Calculated properties

DFT (r2SCAN) gives Sn4Al2Sr3 in C2/m a DOS near EF (about ±0.2 eV) of 0.086 states/eV per atom, a Hill-averaged shear modulus GH of 24.39 GPa, a VRH-averaged elastic modulus E of 61.11 GPa, a νH of 0.253, a longitudinal wave velocity of the polycrystalline aggregate of 3.872 km s⁻¹ and a vt (polycrystal) of 2.227 km s⁻¹.

DFT (r2SCAN) gives PbCuNi2 in Fm-3m a DOS near EF (about ±0.2 eV) of 0.555 states/eV per atom and a Fermi velocity averaged over the Fermi surface of 6.060 10⁵ m/s.

SOGGA11 gives yttrium monoselenide in Fm-3m (with the lattice vectors of YPo) a DOS near EF (about ±0.2 eV) of 0.778 states/eV per atom and a Fermi velocity averaged over the Fermi surface of 5.956 10⁵ m/s.

DFT (LDA) gives Ga2CuPdCa in I-4m2 (at 7.5 GPa) a DOS near EF (about ±0.2 eV) of 0.500 states/eV per atom.

rev-vdW-DF2 gives Pt2TaS3Se3 in Cm (+3.6% biaxial strain parallel to (100)) a DOS near EF (about ±0.2 eV) of 0.513 states/eV per atom, a total energy per atom referenced to zero strain of 11.62 meV atom⁻¹ and a mean biaxial stress (tension positive) of 2.401 GPa.

optB88-vdW predicts that GaIn4Sc5 in P4/mmm has a DOS near EF (about ±0.2 eV) of 0.932 states/eV per atom.

hybrid DFT (HSE06) predicts that antiperovskite InSc3N (under uniaxial strain of +1.5% in the [001] direction) has a DOS near EF (about ±0.2 eV) of 0.398 states/eV per atom.

hybrid DFT (HSE06) predicts that Fe2LaBaO5 in P4/mmm (FM ordering) has a DOS near EF (about ±0.2 eV) of 0.029 states/eV per atom, a spin polarization around the Fermi energy of -100 % and a highest spin magnetic moment among all atomic sites of 4.013 Bohr magnetons.

DFT (r2SCAN) predicts that PtCo2Ti3Si3 in Cm (under uniaxial strain of +2% in the [001] direction) has a DOS near EF (about ±0.2 eV) of 0.667 states/eV per atom, a total energy per atom referenced to zero strain of 2.932 meV atom⁻¹ and a uniaxial stress (tension positive) of 3.360 GPa.

DFT-PBEsol gives CoPtIr2Si5 in P3m1 a DOS near EF (about ±0.2 eV) of 0.437 states/eV per atom.

TM gives IrY3 in Cmcm (at 4 GPa) a DOS near EF (about ±0.2 eV) of 1.085 states/eV per atom.

WC predicts that Bi4Ag2Ba3 in C2/m (with the lattice vectors of Ba3Ag2Sb4) (remark: doubtful: a control may not isolate what it is meant to, or may not be quite as described) has a DOS near EF (about ±0.2 eV) of 0.230 states/eV per atom.

hybrid DFT (HSE06) gives AlW2C in P63/mmc (+1.12% [11-20]/[0001] shear strain) a DOS near EF (about ±0.2 eV) of 0.410 states/eV per atom, a total energy per atom referenced to zero strain of 0.769 meV atom⁻¹ and a τ_shear of 1.651 GPa.

PBEsol+SOC gives Cr5Ir in P4/mmm (at 2 GPa) (remark: doubtful: the average over energy may be far from the value at the Fermi level itself, and can even change the other way) a DOS near EF (about ±0.2 eV) of 1.009 states/eV per atom.

r2SCAN+SOC predicts that In5MnLa in P4/mmm (+1% biaxial strain parallel to (100)) has a DOS near EF (about ±0.2 eV) of 0.496 states/eV per atom, a highest spin magnetic moment among all atomic sites of 3.591 Bohr magnetons and a maximum magnitude of the site-projected orbital moment of 0.007 Bohr magnetons.

EV93 gives PdNiCo2 in P21/m a DOS near EF (about ±0.2 eV) of 1.096 states/eV per atom, a spin polarization around the Fermi energy of -75.34 % and a highest spin magnetic moment among all atomic sites of 1.819 Bohr magnetons.